First-principles data

r2SCAN meta-GGA gives Sc3Al2AgSe8 (R3m) an atomic volume of 23.9 Å^3/atom.
GGA-PBEsol predicts that Cs₃S₂Se₂Ta (Fmm2) (biaxially strained by +1% in the (001) plane) (remark: without LO-TO splitting) has a top zone-centre optical mode of 427 cm^-1.
r2SCAN meta-GGA gives RuSZr (F4̄3m) a lowest optical phonon frequency at Γ (imaginary shown as negative) of 209.8 cm^-1.
DFT-LDA predicts that Ba2Mn4PbGe3 (Amm2) (remark: doubtful: it includes the strain energy of another functional's geometry) has an enthalpy of formation of -0.09 eV atom⁻¹.